Formula  Space group  System  Functional  Remark  Result
SrCo2(PO4)2(001) surface  P-1  O-terminated, with Co beneath  r2SCAN+U  -  height of occupied surface states above the valence-band maximum (VBM) 0.66 eV; scalar surface stress ½ Tr f (positive if tensile) -0.5 N/m
Y2Mo4O15  P2_1/c  N at the O position, reduced coordinates (0.26, 0.64, 0.38), position 4e  r2SCAN with HSE06 band edges  further charges may be stable  zero-phonon energy for hole capture at a centre of charge -1 2.48 eV; lattice relaxation energy for hole capture by the -1 charge state 0.90 eV; mean phonon energy of the q → q + 1 hole-capture transition with q = -1 68 meV; S (Huang–Rhys, lower bound) for h⁺ capture at q = -1 13.2; classical barrier for nonradiative hole capture in charge state -1 0.70 eV; emission maximum assuming radiative hole capture by a center of charge -1 1.58 eV
MgSn2O5  Cmcm  H in an interstitial position, growth conditions giving the lowest defect formation energy  r2SCAN with HSE06 band edges  -  defect formation enthalpy with the Fermi energy at midgap -0.52 eV
BaZnP2O7  P-1  Li at the Zn position  HSE06  further charges may be stable  charge-state transition level (-/0) referenced to the VBM 0.77 eV; charge-state transition level (-/0) under the CBM 5.74 eV